With hybrid DFT (HSE06), we obtain for Ga4B3N6P in R3m (in the Al4B3N6P lattice) a calculated band-gap energy of 1.71 eV.

Experimentally, In2Ge2O7 (C2/m) has a band gap of 4.43 eV. Calculations on thortveitite-type indium digermanate with Hartree-Fock yield a calculated band-gap energy of 12.68 eV.

Calculations on Pt2Al3 in P-3m1 (-2% axial strain in the [11-20] direction) with hybrid DFT (HSE06) yield a calculated band-gap energy of 0.00 eV.

With rev-vdW-DF2, we obtain for ZrTeSe4 in C2/m (+1.5% biaxial strain in the (100) plane) a calculated band-gap energy of 0.45 eV.

Calculations on TiSeO5 in C2/c (in the MnSeO5 lattice) with hybrid DFT (HSE06) yield a calculated band-gap energy of 3.72 eV.

With TASK, we obtain for spinel zinc gallium oxide a calculated band-gap energy of 4.28 eV.

Calculations on Fe4Co4SiGe3 in Cm with HSE12s yield a calculated band-gap energy of 0.00 eV.

With B3LYP, we obtain for C6H23N3NiO7Se in P-1 (in the C6H23N3NiO7S lattice) a calculated band-gap energy of 4.26 eV.

With hybrid DFT (HSE06), we obtain for CdPbHg6Se8 in Pm a calculated band-gap energy of 0.54 eV.

Calculations on Au6InSn2 in C2/m (+0.75% shear strain between [100] and [010]) with DFT (PBEsol) yield a calculated band-gap energy of 0.00 eV.

With DFT (r2SCAN), we obtain for InGa3B3As7 in R3m a calculated band-gap energy of 0.00 eV.

Calculations on Cd4Mg6TeS3Se6 in Pm with hybrid DFT (HSE06) yield a calculated band-gap energy of 2.19 eV.

Calculations on CdHgZn2S4 in Ama2 with PBEsol+D3(BJ) yield a calculated band-gap energy of 0.85 eV.

Calculations on chromous oxide in P4_2/mmc with r2SCAN+rVV10 (remark: not the ground state) yield a calculated band-gap energy of 0.00 eV.

Calculations on ZrAu3 in Pmmn (+1.5% biaxial strain in the (010) plane) with DFT (LDA) yield a calculated band-gap energy of 0.00 eV.

Calculations on YHCl2 in P6_3/mmc with HSE06+D3(BJ) yield a calculated band-gap energy of 5.34 eV.